The band of the bend of OH bonded to Si (the higher in wavenumber of 2 such; one mode per cell) at the reacting site after the step O-HfBr3* + H2O → O-HfBr2(OH)* + HBr (earlier: HfBr4 binds at O-H and loses Br as HBr) on (101) surface of α-cristobalite SiO2 with 4.9 Q³ silanols/nm² (1.6 nm² cell) was studied in DFT-PBEsol (remark: not checked against measurements; the product may have lower forms), where its out-of-plane IR intensity per cell equals 80 km/mol.